Simulation summary

formula	symmetry	case	method	enthalpy relative to the fluorite structure [meV/atom]
HfO$_{2}$ (hafnium oxide)	P4$_{2}$/nmc	at 9 gigapascals	PET-OMat-S (machine-learned potential)	-18.50